Si-site vacancy in the interface region of SiO₂ on a 4H-SiC(1-100) substrate, 4-fold C-coordinated site in 4H-SiC, 1.9 Å away from interface 1 by HSE06 (remark: one site in one model; the defect moves or rebonds away from this site; its rebonding leaves an atom further out short of a bond) -> total spin moment in charge state +1 1 Bohr magnetons, d_min(C–C) across the vacancy, q = +1 1.55 Å, highest Hirshfeld atomic spin density, on C, q = +1 0.45 Bohr magnetons